ScPtAuCu in Pmmm, +2.25% biaxial strain in the (001) plane, other dimensions held by HSE06 => N(E) within ~0.2 eV of E<sub>F</sub> 0.466 states/eV per atom, average band velocity magnitude at E<sub>F</sub> 5.721 10⁵ m/s
Pt5GaAs in P4/mmm, +4.5% shear strain between [100] and [001] by PBEsol => N(E) within ~0.2 eV of E<sub>F</sub> 0.181 states/eV per atom, strain energy 8.094 meV atom⁻¹, shear component of the stress tensor 3.673 GPa